Computed values

According to HSE06, Hf4C3S (Cmmm, No. 65) (remark: doubtful: it includes the strain energy of another functional's geometry) has a formation energy of -1.18 eV per atom. At the r2SCAN level, Ta5Ru (Cmmm) shows a formation energy of -0.20 eV per atom. At the PET-OMat-S (machine-learned potential) level, CaCoAuSiGe (Imm2) (3 + 3 superlattice) shows a formation energy of -0.40 eV per atom. At the SevenNet-l3i5 (machine-learned potential) level, NaLiTi2S4 (P2/m, No. 10) (1 + 1 superlattice) shows a formation energy of -1.39 eV per atom. At the HSE06 level, NbWFe2Co8 (P-4m2) (1 + 1 superlattice) (remark: doubtful: it includes the strain energy of another functional's geometry) shows a formation energy of 0.10 eV per atom. At the SevenNet-l3i5+D3(BJ) (machine-learned potential) level, Hg4SeTe3 (P3m1, No. 156) shows a formation energy of -0.11 eV per atom. According to MACE-MPA-0 (machine-learned potential), HfAg (P4/nmm, No. 129) has a formation energy of -0.13 eV per atom. According to LAK, Rb2Cd2SbBi (P4mm, No. 99) (remark: doubtful: it includes the strain energy of another functional's geometry) has a formation energy of -0.45 eV per atom. At the PBEsol level, Cs3RbSn4Sb4 (Cm, No. 8) shows a formation energy of -0.35 eV per atom. According to mBEEF, YSiGe (P6/mmm) (3 + 3 superlattice) (remark: doubtful: it includes the strain energy of another functional's geometry) has a formation energy of -0.44 eV per atom. At the TM level, Rh8CuNi (P4/mmm) (1 + 1 superlattice) (remark: doubtful: it includes the strain energy of another functional's geometry) shows a formation energy of 0.04 eV per atom. At the PET-MAD-S 1.6+D3(BJ) (machine-learned potential) level, KCuC2 (P4/mmm) shows a formation energy of 0.23 eV per atom. At the TM level, Zn4SSeTe2 (I-4, No. 82) (remark: doubtful: it includes the strain energy of another functional's geometry) shows a formation energy of -0.49 eV per atom. At the r2SCAN level, Hg4SrBi2 (R-3m) shows a formation energy of -0.24 eV per atom. At the r2SCAN level, linzhiite (FeSi2) shows a formation energy of -0.22 eV per atom. In the lab, it shows a formation enthalpy of -77.8 kJ/mol, or -0.269 eV/atom (tetragonal). At the PET-OMat-S (machine-learned potential) level, NbMoW6 (Pmmm, No. 47) (1 + 1 superlattice) shows a formation energy of -0.03 eV per atom. At the PBEsol level, CuGeAsTe (R3m, No. 160) shows a formation energy of -0.01 eV per atom. At the PET-OMat-S (machine-learned potential) level, Pt10SnPb (Pmmm, No. 47) (1 + 1 superlattice) shows a formation energy of -0.12 eV per atom. According to HSE06+D3(BJ), ZrTiSe4 (C2/m) has a formation energy of -1.39 eV per atom. According to HSE06, LaRu2AsSi (I4mm, No. 107) (remark: doubtful: it includes the strain energy of another functional's geometry) has a formation energy of -1.06 eV per atom. At the HSE06+D3(BJ) level, an isolated sheet of Ti2PSe2 (remark: doubtful: it includes the strain energy of another functional's geometry) shows a formation energy of -1.19 eV per atom. At the LDA level, Ba2Au3Al4As (P-4m2, No. 115) (remark: doubtful: it includes the strain energy of another functional's geometry) shows a formation energy of -0.65 eV per atom. According to HSE06, Ba3STeSe (P2/c, No. 13) (2 + 2 superlattice) has a formation energy of -2.19 eV per atom. According to revTPSS, LaNiSnGe (Cmcm, No. 63) (remark: doubtful: it includes the strain energy of another functional's geometry) has a formation energy of -0.79 eV per atom.